Computed values

When Bi2Fe2O7Sr in R32, rhombohedral is calculated with PBE+U, the magnetic moment is 0.0 μ_B/atom.
When Na4NiO6V2 in C2/m, monoclinic is calculated with r2SCAN meta-GGA, the magnetic moment is 0.0 μ_B/atom.
We ran DFT (PBE) on Co2Nb in Fd-3m, cubic (on the lattice of NbRu2) and found that its magnetic moment is 0.9 μ_B/atom.
When FeO6Sb2V in R3, rhombohedral is calculated with DFT (PBEsol) (remark: not the ground state; doubtful), the magnetic moment is 0.5 μ_B/atom.
We ran PW91 on L21 CoFe2Ga and found that its magnetic moment is 1.6 μ_B/atom. As measured, it has a saturation moment per atom of 1.27 μB (L2_1).
When Na2V3O8 in P4bm is calculated with r2SCAN meta-GGA, the magnetic moment is 0.1 μ_B/atom.
We ran DFT-LDA on copper cobalt tin selenide in Fmm2, orthorhombic (+3% uniaxial strain along [001], other dimensions held) and found that its magnetic moment is 0.0 μ_B/atom.
When cubic perovskite potassium nickel trifluoride is calculated with LDA+U (remark: not the ground state), the magnetic moment is 0.4 μ_B/atom.
When MnMo in P4/mmm, tetragonal is calculated with DFT (PBEsol), the magnetic moment is 0.0 μ_B/atom.
We ran revPBE on Au2LaMn in P4/mmm, tetragonal (+1% biaxial strain in the (001) plane) and found that its magnetic moment is 1.0 μ_B/atom.
We ran DFT (PBEsol) on OSm in Fm-3m, cubic and found that its magnetic moment is 2.9 μ_B/atom.
When B2MnO6Sr in R-3, rhombohedral is calculated with PBE+U, the magnetic moment is 0.3 μ_B/atom.
We ran DFT (PBE) on H3KMn in Pm-3m, cubic (spins alternating (001) planes) and found that its magnetic moment is 0.0 μ_B/atom.
We ran DFT (PBEsol) on FeNi in Pm-3m, cubic and found that its magnetic moment is 1.7 μ_B/atom. In the lab, Fe0.5Ni0.5 (alloy, Fm-3m) shows a saturation moment per atom of 1.56 μB (single crystal, 300 K, disordered, volume magnetization).
We ran DFT (PBE) on α-cobalt (-4.5% biaxial strain in the (0001) plane, other dimensions held) and found that its magnetic moment is 1.5 μ_B/atom. Experiment gives unstrained Co (P63/mmc) a saturation moment per atom of 1.7 μB (0 K).
When MnPd9Pt2 in P-3m1, trigonal is calculated with r2SCAN meta-GGA (remark: doubtful), the magnetic moment is 0.7 μ_B/atom.